DFT results

According to HSE06 (relaxed in HSE06), N on O's site in amorphous In-Ga-Zn oxide (In:Ga:Zn = 1:3:2) (at an O site originally bonded to Ga at 1.86 Å, Ga at 1.87 Å, Ga at 2.19 Å, In at 2.30 Å) (remark: a learned potential made the glass; not checked against measurements, and a related check on crystals missed; one site in one model; includes a lasting rearrangement of the glass) has a transition level below conduction band (+1/0) of 0.71 eV, a transition level above valence band (+1/-1) of 1.77 eV and a transition level above valence band (+1/0) of 2.13 eV.

At the LAK on r2SCAN geometries level, an O atom (neighbours Zn at 1.93 Å (which has 4 O), In at 2.11 Å (5 O), In at 2.14 Å (5 O); H at 2.25 Å; 2.25 Å from the defect) at interstitial H (charge 0; as H on metal; nearest metals Zn at 1.7 Å, In at 2.5 Å, In at 2.7 Å, Zn at 2.9 Å and In at 3.1 Å) in amorphous indium gallium zinc oxide with an atomic ratio of In:Ga:Zn = 4:1:1 (remark: a learned potential made the glass; the structure isn't a minimum in HSE06; this form is never the stable one in HSE06) shows an isotropic ¹⁷O hyperfine coupling of -59.0 MHz, a principal ¹⁷O hyperfine value (smallest in size) of -29.0 MHz, a principal ¹⁷O hyperfine value (middle in size) of -30.0 MHz and a principal ¹⁷O hyperfine value (largest in size) of -120 MHz.

At the HSE06 on r2SCAN geometries level, an O atom (bonded to 1 In and 2 Ga at 1.85 to 2.20 Å) in amorphous indium gallium zinc oxide with an atomic ratio of In:Ga:Zn = 5:1:3 (non-defective cell, melt-quench realization 2) (remark: such values missed their lab check; a learned potential made the glass) shows a quadrupole coupling C_Q of ¹⁷O of 5.05 MHz.

According to rev-vdW-DF2 on r2SCAN+rVV10 geometries, one Na atom on free-standing graphene with a single C vacancy whose 3 rim atoms are replaced by N (remark: the same calculation in r2SCAN+rVV10 missed its lab check) has a binding energy (at its deepest site, against the free atom, positive if bound) of 3.14 eV, an energy relative to the free atom (at the transition state for passing through) of 1.23 eV, an energy relative to an adatom on the pristine sheet (at its deepest site) of -2.43 eV and an energy relative to an adatom on the pristine sheet (at the transition state for passing through) of 1.94 eV.